First-principles data

| Crystal | System | Theory | Remark | Result |
|---|---|---|---|---|
| amorphous In-Ga oxide (In:Ga = 1:2) | Ga atom (bonded to 5 O at 1.91 to 1.96 Å), defect-free, quenched sample 2 | DFT (r2SCAN) | such values missed their lab check; a learned potential made the glass | quadrupole interaction constant C_Q of the ⁷¹Ga nucleus 15.6 MHz; quadrupole asymmetry parameter η 0.27 |
| amorphous indium-gallium oxide (3:1 In:Ga) | Ga atom (bonded to 4 O; to 5 O without the defect; 3.23 Å from the defect) at an O vacancy (charge +2; the missing O was bonded to 4 In; nearest metals In at 2.0 Å, In at 2.2 Å, In at 2.3 Å, In at 3.0 Å and Ga at 3.2 Å) | HSE06 on r2SCAN geometries | such values missed their lab check; a learned potential made the glass | quadrupole interaction constant C_Q of the ⁷¹Ga nucleus -15.2 MHz |
| amorphous In-Ga-Zn oxide (In:Ga:Zn = 1:3:2) | Ga atom (bonded to 4 O; 3.02 Å from the defect) at interstitial H (charge -1; as H on metal; nearest metals Ga at 1.5 Å, Zn at 2.6 Å, Ga at 3.0 Å, Ga at 3.0 Å and Ga at 3.1 Å) | DFT (r2SCAN) | such values missed their lab check; a learned potential made the glass; usually not the lowest form at this charge | quadrupole interaction constant C_Q of the ⁷¹Ga nucleus 21.0 MHz; quadrupole asymmetry parameter η 0.56 |
| low-density amorphous InGaZnO4 (4.75 g/cm³) | Ga atom (bonded to 4 O at 1.81 to 1.90 Å), defect-free, quenched sample 5 | r2SCAN with semicore states | such values missed their lab check; a learned potential made the glass | quadrupole interaction constant C_Q of the ⁷¹Ga nucleus 20.1 MHz |
| a-InGaZnO (In:Ga:Zn = 3:2:1) | Ga atom (bonded to 5 O; to 4 O without the defect; 2.41 Å from the defect) at interstitial H (charge -1; as a hydroxyl; nearest metals Ga at 2.4 Å, In at 2.8 Å, In at 2.9 Å, In at 3.1 Å and Ga at 3.1 Å) | DFT (r2SCAN) | such values missed their lab check; a learned potential made the glass; metals trap two of the electrons, and in HSE06 such forms are almost never as stable as charge +1; includes a lasting rearrangement of the glass | quadrupole interaction constant C_Q of the ⁷¹Ga nucleus -10.3 MHz; quadrupole asymmetry parameter η 0.22 |
| amorphous In-Ga-Zn oxide (In:Ga:Zn = 1:3:6) | Ga atom (neighbours O at 1.81, 1.84 and 1.85 Å; H at 1.73 Å; nearest metal Zn at 2.95 Å; 1.73 Å from the defect) at an O vacancy holding two H (charge +2; as one H on metal and a hydroxyl; the missing O was bonded to 1 In, 1 Ga and 2 Zn; nearest metals Ga at 1.9 Å, Zn at 2.0 Å, Zn at 2.2 Å, In at 3.1 Å and Ga at 3.5 Å) | LAK on r2SCAN geometries | such values missed their lab check; a learned potential made the glass | quadrupole interaction constant C_Q of the ⁷¹Ga nucleus 26.6 MHz; quadrupole asymmetry parameter η 0.18 |
| a-InGaZnO (In:Ga:Zn = 5:1:6) | Ga atom (bonded to 4 O at 1.83 to 1.88 Å), defect-free, quenched sample 2 | HSE06 on r2SCAN geometries | such values missed their lab check; a learned potential made the glass | quadrupole interaction constant C_Q of the ⁷¹Ga nucleus 20.0 MHz |
| a-InGaZnO (In:Ga:Zn = 1:1:2) | Ga atom (bonded to 4 O; 3.99 Å from the defect) at an O vacancy (charge +2; the missing O was bonded to 1 In, 1 Ga and 2 Zn; nearest metals Zn at 2.4 Å, In at 2.4 Å, Zn at 2.6 Å, Ga at 2.8 Å and Ga at 3.6 Å) | DFT (r2SCAN) | such values missed their lab check; a learned potential made the glass; includes a lasting rearrangement of the glass | quadrupole interaction constant C_Q of the ⁷¹Ga nucleus 10.6 MHz; quadrupole asymmetry parameter η 0.48 |
| glassy Ga2O3 | Ga atom (bonded to 4 O; 2.56 Å from the defect) at interstitial H (charge -1; as H on metal; nearest metals Ga at 1.6 Å, Ga at 2.3 Å, Ga at 2.6 Å, Ga at 2.7 Å and Ga at 3.1 Å) | LAK on r2SCAN geometries | such values missed their lab check; a learned potential made the glass; usually not the lowest form at this charge; includes a lasting rearrangement of the glass | quadrupole interaction constant C_Q of the ⁷¹Ga nucleus -7.3 MHz |
| amorphous In-Ga-Zn oxide (In:Ga:Zn = 1:1:4) | Ga atom (bonded to 4 O; 2.42 Å from the defect) at an O vacancy (charge +2; the missing O was bonded to 1 Ga and 3 Zn; nearest metals Zn at 2.2 Å, Zn at 2.4 Å, Ga at 2.4 Å, Zn at 2.6 Å and Ga at 3.1 Å) | HSE06 on r2SCAN geometries | such values missed their lab check; a learned potential made the glass | quadrupole interaction constant C_Q of the ⁷¹Ga nucleus 25.0 MHz |
| a-InGaZnO (In:Ga:Zn = 3:1:2) | Ga atom (bonded to 4 O at 1.82 to 1.87 Å), defect-free, quenched sample 3 | DFT (r2SCAN) | such values missed their lab check; a learned potential made the glass | quadrupole interaction constant C_Q of the ⁷¹Ga nucleus 13.7 MHz; quadrupole asymmetry parameter η 0.34 |
| a-InGaZnO (In:Ga:Zn = 2:3:1) | Ga atom (bonded to 4 O at 1.78 to 1.92 Å), defect-free, quenched sample 1 | LAK on r2SCAN geometries | such values missed their lab check; a learned potential made the glass | quadrupole interaction constant C_Q of the ⁷¹Ga nucleus 22.3 MHz |